Computed values

## HfZr2CN2 in C2, +1.2% uniaxial strain along [010]
DFT (PBE) results
DOS within ~0.4 eV of E_F: 0.274 states/eV per atom
energy relative to the unstrained structure: 2.026 meV atom⁻¹
uniaxial stress σ (positive in tension): 4.455 GPa

## In3Al2GaSe6, sheet, on the lattice of In3Al2GaS6
HSE06@PBE results
remark: doubtful
CBM depth below vacuum: 3.90 eV